| formula | case | theory | remark | result |
|---|---|---|---|---|
| elementary step *H$_{2}$O$_{2}$ → *OOH + *H on Rh(111) in the presence of 1.9 adsorbed MeCp per nm² | slab cell with a surface area of 1.57 nm² | harmonic transition-state theory on r2SCAN+rVV10//rev-vdW-DF2 | the same calculation in rev-vdW-DF2 missed its lab check on clean surfaces' barriers; an adsorbed state may be short-lived; the slab's lower magnetic state isn't used | log10 of the reverse rate coefficient in s⁻¹ per surface site at 300 °C, for unit coverages of the reacting species 5.0 |
| reaction Ru(cymene)* + O* → Ru(cyclo[C(C(CH3)2)CHCHC(CH3)CHCH])* + OH* on Ru(10-11) | cymene: p-cymene | harmonic transition-state theory on rev-vdW-DF2 | this method missed its lab check on barriers; an adsorbate's ring lies on the surface, and has nearly left its metal; the barrier may be too low, as DFT didn't follow the whole path | log10 of the reverse rate coefficient in s⁻¹ per surface site at 300 °C, for unit coverages of the reacting species 0.2 |
| reaction HCl* → Cl* + H* on Ru/Si-terminated CsCl-type RuSi(110) precovered with 3.1 Cl per nm² | slab cell with a surface area of 0.97 nm² | harmonic transition-state theory on optB88-vdW//rev-vdW-DF2 | the same calculation in rev-vdW-DF2 missed its lab check on clean surfaces' barriers | log10 of the reverse rate coefficient in s⁻¹ per surface site at 300 °C, for unit coverages of the reacting species 4.9 |
| the reaction H2O* → OH* + H* on Mo(321) precovered with 2.7 CH2CHCH2 per nm² | 1.11 nm² cell | harmonic transition-state theory on optB88-vdW//rev-vdW-DF2 | the same calculation in rev-vdW-DF2 missed its lab check on clean surfaces' barriers | log10 of the reverse rate coefficient in s⁻¹ per surface site at 300 °C, for unit coverages of the reacting species -3.5 |
| Si$_{3}$H$_{8}$* → SiH$_{3}$SiH$_{2}$* + SiH$_{3}$* on Si-terminated NbSi$_{2}$(10-12) with 13.7 preadsorbed Si atoms/nm² | slab cell with a surface area of 1.53 nm² | harmonic transition-state theory on RPBE//rev-vdW-DF2 | the layer has a lower arrangement that the search missed | log10 of the reverse rate coefficient in s⁻¹ per surface site at 300 °C, for unit coverages of the reacting species -7.0; log10 of the reactive uptake coefficient per gas-surface collision at T = 300 °C -17.2 |
| the reaction Ir(CH2CHCH2)(CO)3* → Ir(CH2CHCH)(CO)3* + H* on Ir(111) | - | harmonic transition-state theory on r2SCAN+rVV10//rev-vdW-DF2 | the same calculation in rev-vdW-DF2 missed its lab check on barriers; the barrier may be far too high, as the path may not begin at the reactant's lowest pose; it probably has a faster way to split | log10 of the reverse rate coefficient in s⁻¹ per surface site at 300 °C, for unit coverages of the reacting species 7.4; log10 of the reactive uptake coefficient per gas-surface collision at T = 300 °C 0.0 |
| the reaction SiH2I2* → SiH2I* + I* on Si-terminated Mo3Si(110) precovered with 8.9 Cl per nm² | 1.35 nm² cell | harmonic transition-state theory on r2SCAN+rVV10//rev-vdW-DF2 | the same calculation in rev-vdW-DF2 missed its lab check on clean surfaces' barriers; the layer rearranges into a higher form than its reference, and a lower one may exist | log10 of the reverse rate coefficient in s⁻¹ per surface site at 300 °C, for unit coverages of the reacting species -1.7; decadic logarithm of the reactive sticking coefficient at 300 °C in the absence of blocking by the layer -29.5 |
| surface reaction Si$_{3}$H$_{8}$(ads) → SiH$_{3}$SiH$_{2}$SiH$_{2}$(ads) + H(ads) on Co/Si-terminated CoSi(100) initially covered with PF$_{3}$ at 4.3 per nm² | slab cell with a surface area of 1.17 nm² | harmonic transition-state theory on RPBE//rev-vdW-DF2 | an adsorbed state may be short-lived | log10 of the reverse rate coefficient in s⁻¹ per surface site at 300 °C, for unit coverages of the reacting species 12.4 |
| the reaction Mo(NH3)I2* → MoI2* + NH3* on Mo/N-terminated β-Mo2N(001) | - | harmonic transition-state theory on rev-vdW-DF2 | this method missed its lab check on barriers; the program warned about an electronic state; the barrier may be far too high, as the path may not begin at the reactant's lowest pose | log10 of the reverse rate coefficient in s⁻¹ per surface site at 300 °C, for unit coverages of the reacting species 6.4 |
| reaction HfCp2NCl* → HfCp2N* + Cl* on Hf/N-terminated HfN(100) | - | harmonic transition-state theory on optB88-vdW//rev-vdW-DF2 | the same calculation in rev-vdW-DF2 missed its lab check on barriers; an adsorbate's ring lies on the surface, and has nearly left its metal | log10 of the reverse rate coefficient in s⁻¹ per surface site at 300 °C, for unit coverages of the reacting species 0.8 |
| elementary step CH$_{3}$CCHNCH$_{3}$* → CH$_{3}$NCHCCH$_{2}$* + H* on the Al/Cu-terminated θ-CuAl$_{2}$(101) surface | - | harmonic transition-state theory on RPBE//rev-vdW-DF2 | - | log10 of the reverse rate coefficient in s⁻¹ per surface site at 300 °C, for unit coverages of the reacting species 3.2 |
| surface reaction SiI$_{3}$CH$_{2}$CHCH$_{2}$(a) → CH$_{2}$CHCH$_{2}$(a) + SiI$_{3}$(a) on NiSi(010) terminated by both Ni and Si atoms (cell with b < a < c) | - | harmonic transition-state theory on RPBE//rev-vdW-DF2 | an adsorbate has partly split; only an estimate, as no saddle converged | log10 of the reverse rate coefficient in s⁻¹ per surface site at 300 °C, for unit coverages of the reacting species 1.7 |